orthorhombic LaSc₂S₄ (Pnma) by r2SCAN → heat of formation -2.3 eV per atom
monoclinic PSe₂ (P2₁) by r2SCAN+rVV10 → calculated electronic band gap 1.1 eV
(0001)-oriented trigonal Sb₃Te₂ surface (P-3m1) by r2SCAN → surface formation energy 0.1 J/m^2
(10-11)-oriented rhombohedral Mg₃Rh₄Cd surface (R-3m) by r2SCAN → E_vac − E_F 3.8 eV
Ba3Pt7B2 (R-3m) by PBEsol → ρ_ph(300 K) along the most conductive axis 14.34 μΩ·cm, resistivity anisotropy ρ_max/ρ_min 2.61, ρ_ph(77 K) from Ziman's resistivity formula 4.43 μΩ·cm, temperature coefficient of the phonon-limited resistivity at 300 K 0.374 % per K, electron mean free time in the Drude model at 300 K 22.1 fs, PBEsol plasma energy 3.01 eV
Li8Mg (R-3) by r2SCAN → net spin moment 0.0 μB/atom
orthorhombic Mn₃Fe (Immm), j: 0.9, double counting: fixed, bands: r2scan, kelvin: 600 by r2SCAN+DMFT at 600 K with J = 0.9 eV and a fixed double counting → relative change in resistivity for a tenfold reduction in the assumed scattering rate 4 %, thermoelectric power factor S²σ of the paramagnetic phase at 600 K from DMFT 0.0 μW/(cm K²), electronic thermal conductivity κ_e in the paramagnetic state at 600 K from DMFT 12.6 W/(m K)
tetragonal BiCuOTe (bismuth copper oxytelluride) (P4/nmm) by r2SCAN → net spin moment 0.0 μB/atom
orthorhombic CaMn₂O₄ (Fddd) by harmonic phonons (r2SCAN+U, with PBEsol+U's Born charges) → lowest q = 0 optical phonon wavenumber at the r2SCAN+U level (negative for an unstable mode) -71 cm^-1, max. phonon frequency at q = 0 (r2SCAN+U, without NAC) 640 cm^-1, wavenumber of the softest cell-doubling mode from r²SCAN+U (negative when imaginary) 41 cm^-1, largest imaginary phonon frequency (r2SCAN+U, reported as negative, 0 if none) -71 cm^-1, upper limit of the r²SCAN+U phonon spectrum 715 cm^-1
ScMoSi (P4/nmm), start: r²SCAN by G0W0 from r2SCAN → inelastic lifetime τ of 2 eV electrons in the G0W0 approximation 5.6 fs, inelastic mean free path (IMFP) of 2 eV electrons from G₀W₀ 1.7 nm, G0W0 quasiparticle lifetime of holes 2 eV below the Fermi level 7.3 fs, G0W0 hole inelastic mean free path at 2 eV 2.3 nm, inelastic mean free path (IMFP) of 5 eV electrons from G₀W₀ 0.4 nm
(11-1)-oriented monoclinic Ge₂AsTe₆ surface (C2/c) by r2SCAN+rVV10 → surface formation energy 0.3 J/m^2
trigonal HgSbAs (P3m1) by r2SCAN → width of the hyperbolic energy window 0.00 eV, metric chroma (C*) 5, L* 84, a* (redness/greenness) -4, CIELAB b* -3, lowest of the three principal plasma energies 4.71 eV
orthorhombic Lu₄Ni₂C₅ (Pmm2) by G0W0 from r2SCAN → inelastic lifetime τ of 2 eV electrons in the G0W0 approximation 5.5 fs, inelastic mean free path (IMFP) of 2 eV electrons from G₀W₀ 2.8 nm, inelastic mean free path (IMFP) of 5 eV electrons from G₀W₀ 0.9 nm, G0W0 quasiparticle lifetime of holes 2 eV below the Fermi level 7.6 fs, G0W0 hole inelastic mean free path at 2 eV 1.0 nm
rhombohedral Y₂ON (R-3m) by r2SCAN → net spin moment 0.0 μB/atom
SrLaMnTaO6 (Pc) by r2SCAN+U → calculated density 6.99 g/cc, energy above the lowest-energy combination of other phases -23 meV/atom
orthorhombic Nd₃InS₆ (Pnnm) by r2SCAN+rVV10 → average volume per atom 23 Å³ per atom